DFT results

According to a collision-limit estimate on ωB97M(2)//PBE0-D3(BJ) with Lindemann falloff, the gas-phase reaction Cu(hfac)2 → Cu(hfac) + hfac (hfac: hexafluoroacetylacetonate) (remark: not checked against measurements) has a log10 of the upper-bound rate coefficient in s⁻¹ (300 °C, 100 Pa N$_{2}$ buffer gas) of -4.8.
At the a collision-limit estimate on ωB97M-V//PBE0-D3(BJ) with Lindemann falloff level, the gas-phase reaction Al(Me-amd)(CH3)2 → Al(Me-amd)(CH3) + CH3 (Me-amd: N,N'-dimethylacetamidinate) (remark: not checked against measurements) shows a log10 of the upper-bound rate coefficient in s⁻¹ (300 °C, 100 Pa N$_{2}$ buffer gas) of -15.3.
At the a collision-limit estimate on ωB97M(2)//PBE0-D3(BJ) with Lindemann falloff level, the gas-phase reaction Rh2Cl2(PF3)4 → Rh2Cl2(PF3)3 + PF3 (remark: not checked against measurements) shows a log10 of the upper-bound rate coefficient in s⁻¹ (300 °C, 100 Pa N$_{2}$ buffer gas) of -0.5.
According to a collision-limit estimate on CCSD(T)//PBE0-D3(BJ) with Lindemann falloff, the gas-phase reaction Ni(CH2CHCH2)Cp → Ni(CH2CHCH2) + Cp (remark: not checked against measurements; a large T1 diagnostic) has a log10 of the upper-bound rate coefficient in s⁻¹ (300 °C, 100 Pa N$_{2}$ buffer gas) of -20.0.
At the a collision-limit estimate on r2SCAN-D4//PBE0-D3(BJ) with Lindemann falloff level, the gas-phase reaction ScCp2Cl → ScCpCl + Cp (remark: not checked against measurements) shows a log10 of the upper-bound rate coefficient in s⁻¹ (300 °C, 100 Pa N$_{2}$ buffer gas) of -15.5.
At the a collision-limit estimate on CCSD(T)//PBE0-D3(BJ) with Lindemann falloff level, the gas-phase reaction cyclo[CH(CH(CH3)2)CH2CH2CH(CH3)CH2CH2] → cyclo[CH(CH3)CH2CH2CH(CHCH3)CH2CH2] + CH3 (remark: not checked against measurements) shows a log10 of the upper-bound rate coefficient in s⁻¹ (300 °C, 100 Pa N$_{2}$ buffer gas) of -12.5.
At the a collision-limit estimate on ωB97M(2)//PBE0-D3(BJ) with Lindemann falloff level, the gas-phase reaction CH3I → CH3 + I (remark: not checked against measurements) shows a log10 of the upper-bound rate coefficient in s⁻¹ (300 °C, 100 Pa N$_{2}$ buffer gas) of -9.5.
According to a collision-limit estimate on ωB97M(2)//PBE0-D3(BJ) with Lindemann falloff, the gas-phase reaction SiH(CH3)3 → Si(CH3)3 + H (remark: not checked against measurements) has a log10 of the upper-bound rate coefficient in s⁻¹ (300 °C, 100 Pa N$_{2}$ buffer gas) of -19.3.
At the a collision-limit estimate on ωB97M-V//PBE0-D3(BJ) with Lindemann falloff level, the gas-phase reaction Al(iPr-amd)(CH3)2 → Al(iPr-amd)(CH3) + CH3 (iPr-amd: N,N'-diisopropylacetamidinate) (remark: not checked against measurements) shows a log10 of the upper-bound rate coefficient in s⁻¹ (300 °C, 100 Pa N$_{2}$ buffer gas) of -16.0.
At the a collision-limit estimate on ωB97M-V//PBE0-D3(BJ) with Lindemann falloff level, the gas-phase reaction Rh(CH2CHCHCH2)Cp → Rh(CH2CHCHCH)Cp + H (remark: not checked against measurements) shows a log10 of the upper-bound rate coefficient in s⁻¹ (300 °C, 100 Pa N$_{2}$ buffer gas) of -18.8.
At the a collision-limit estimate on CCSD(T)//PBE0-D3(BJ) with Lindemann falloff level, the gas-phase reaction HfCl4 → HfCl3 + Cl (remark: not checked against measurements) shows a log10 of the upper-bound rate coefficient in s⁻¹ (300 °C, 100 Pa N$_{2}$ buffer gas) of -28.5.
At the a collision-limit estimate on PBE0-D3(BJ) with Lindemann falloff level, the gas-phase reaction Al(CH3)I2 → AlI2 + CH3 (remark: not checked against measurements) shows a log10 of the upper-bound rate coefficient in s⁻¹ (300 °C, 100 Pa N$_{2}$ buffer gas) of -11.6.
At the a collision-limit estimate on r2SCAN-D4//PBE0-D3(BJ) with Lindemann falloff level, the gas-phase reaction WO2Br2 → WOBr2 + O (remark: not checked against measurements; a ground state's spin is unsure) shows a log10 of the upper-bound rate coefficient in s⁻¹ (300 °C, 100 Pa N$_{2}$ buffer gas) of -45.7.
At the a collision-limit estimate on r2SCAN-D4//PBE0-D3(BJ) with Lindemann falloff level, the gas-phase reaction SiH3N(CH3)2 → SiH3NCH3 + CH3 (remark: not checked against measurements) shows a log10 of the upper-bound rate coefficient in s⁻¹ (300 °C, 100 Pa N$_{2}$ buffer gas) of -9.5.
According to a collision-limit estimate on CCSD(T)//PBE0-D3(BJ) with Lindemann falloff, the gas-phase reaction NH3 → NH2 + H (remark: not checked against measurements) has a log10 of the upper-bound rate coefficient in s⁻¹ (300 °C, 100 Pa N$_{2}$ buffer gas) of -29.4.
At the a collision-limit estimate on ωB97M(2)//PBE0-D3(BJ) with Lindemann falloff level, the gas-phase reaction Rh(EtCp)(CO)2 → Rh(CO)2 + EtCp (remark: not checked against measurements; far from the other functionals) shows a log10 of the upper-bound rate coefficient in s⁻¹ (300 °C, 100 Pa N$_{2}$ buffer gas) of -16.7.
At the a collision-limit estimate on CCSD(T)//PBE0-D3(BJ) with Lindemann falloff level, the gas-phase reaction Al(CH3CH(CH3)O)I2 → Al(CH3CH(CH3)O)I + I (remark: not checked against measurements) shows a log10 of the upper-bound rate coefficient in s⁻¹ (300 °C, 100 Pa N$_{2}$ buffer gas) of -13.7.
At the a collision-limit estimate on CCSD(T)//PBE0-D3(BJ) with Lindemann falloff level, the gas-phase reaction Ru(C6H6)(tmm) → Ru(tmm) + C6H6 (tmm: trimethylenemethane) (remark: not checked against measurements) shows a log10 of the upper-bound rate coefficient in s⁻¹ (300 °C, 100 Pa N$_{2}$ buffer gas) of -10.0.
According to transition-state theory on PBE0-D3(BJ) with Lindemann falloff, the gas-phase reaction Al(CH3CH(CH2)CH3)2Cp → Al(CH3CH(CH2)CH3)(CH3)Cp + CH3CHCH2 (remark: the same calculation in ωB97M-V missed its lab check on main-group rates; a bond opens before this saddle, over an unknown barrier) has a log10 of the upper-bound rate coefficient in s⁻¹ (300 °C, 100 Pa N$_{2}$ buffer gas) of -3.4.
At the a collision-limit estimate on r2SCAN-D4//PBE0-D3(BJ) with Lindemann falloff level, the gas-phase reaction Al(N(CH3)2)2(iPr-amd) → Al(N(CH3)2)(iPr-amd) + N(CH3)2 (iPr-amd: N,N'-diisopropylacetamidinate) (remark: not checked against measurements) shows a log10 of the upper-bound rate coefficient in s⁻¹ (300 °C, 100 Pa N$_{2}$ buffer gas) of -12.8.
According to a collision-limit estimate on ωB97M-V//PBE0-D3(BJ) with Lindemann falloff, the gas-phase reaction Ir(MeCp)(cod) → Ir(cyclo[CH2CH2CHCHCH2CHCHCH])(MeCp) + H (cod: 1,5-cyclooctadiene) (remark: not checked against measurements) has a log10 of the upper-bound rate coefficient in s⁻¹ (300 °C, 100 Pa N$_{2}$ buffer gas) of -17.9.
According to a collision-limit estimate on r2SCAN-D4//PBE0-D3(BJ) with Lindemann falloff, the gas-phase reaction CH3C(O)NCH2 → CH2NCO + CH3 (remark: not checked against measurements) has a log10 of the upper-bound rate coefficient in s⁻¹ (300 °C, 100 Pa N$_{2}$ buffer gas) of -4.3.
According to a collision-limit estimate on r2SCAN-D4//PBE0-D3(BJ) with Lindemann falloff, the gas-phase reaction RhCl(PF3)2 → RhCl(PF3) + PF3 (remark: not checked against measurements; spin-orbit coupling is treated only roughly; a ground state's spin is unsure; the products need a change of spin) has a log10 of the upper-bound rate coefficient in s⁻¹ (300 °C, 100 Pa N$_{2}$ buffer gas) of -0.9.
At the a collision-limit estimate on ωB97M-V//PBE0-D3(BJ) with Lindemann falloff level, the gas-phase reaction Co(EtCp)2 → Co(EtCp) + EtCp (remark: not checked against measurements; a ground state's spin is unsure) shows a log10 of the upper-bound rate coefficient in s⁻¹ (300 °C, 100 Pa N$_{2}$ buffer gas) of -10.7.
According to a collision-limit estimate on CCSD(T)//PBE0-D3(BJ) with Lindemann falloff, the gas-phase reaction MoCl4 → MoCl3 + Cl (remark: not checked against measurements) has a log10 of the upper-bound rate coefficient in s⁻¹ (300 °C, 100 Pa N$_{2}$ buffer gas) of -13.0.
At the a collision-limit estimate on CCSD(T)//PBE0-D3(BJ) with Lindemann falloff level, the gas-phase reaction AlH2Cp → AlH2 + Cp (remark: not checked against measurements) shows a log10 of the upper-bound rate coefficient in s⁻¹ (300 °C, 100 Pa N$_{2}$ buffer gas) of -11.7.
At the a collision-limit estimate on ωB97M(2)//PBE0-D3(BJ) with Lindemann falloff level, the gas-phase reaction Al(N(CH3)2)Br2 → Al(N(CH3)2)Br + Br (remark: not checked against measurements) shows a log10 of the upper-bound rate coefficient in s⁻¹ (300 °C, 100 Pa N$_{2}$ buffer gas) of -21.5.
At the a collision-limit estimate on CCSD(T)//PBE0-D3(BJ) with Lindemann falloff level, the gas-phase reaction CH3C(CH3)C(CH3)CH3 → CH3C(CH2)C(CH3)CH3 + H (remark: not checked against measurements) shows a log10 of the upper-bound rate coefficient in s⁻¹ (300 °C, 100 Pa N$_{2}$ buffer gas) of -15.6.
According to a collision-limit estimate on CCSD(T)//PBE0-D3(BJ) with Lindemann falloff, the gas-phase reaction HfI4 → HfI3 + I (remark: not checked against measurements) has a log10 of the upper-bound rate coefficient in s⁻¹ (300 °C, 100 Pa N$_{2}$ buffer gas) of -15.9.
At the a collision-limit estimate on r2SCAN-D4//PBE0-D3(BJ) with Lindemann falloff level, the gas-phase reaction RuF4 → RuF3 + F (remark: not checked against measurements) shows a log10 of the upper-bound rate coefficient in s⁻¹ (300 °C, 100 Pa N$_{2}$ buffer gas) of -19.2.
According to a collision-limit estimate on PBE0-D3(BJ) with Lindemann falloff, the gas-phase reaction Zn(N(CH3)2)(C2H5) → Zn(N(CH3)2) + C2H5 (remark: not checked against measurements) has a log10 of the upper-bound rate coefficient in s⁻¹ (300 °C, 100 Pa N$_{2}$ buffer gas) of -6.0.
According to a collision-limit estimate on r2SCAN-D4//PBE0-D3(BJ) with Lindemann falloff, the gas-phase reaction Zn(C2H5)Br → Zn(C2H5) + Br (remark: not checked against measurements) has a log10 of the upper-bound rate coefficient in s⁻¹ (300 °C, 100 Pa N$_{2}$ buffer gas) of -19.1.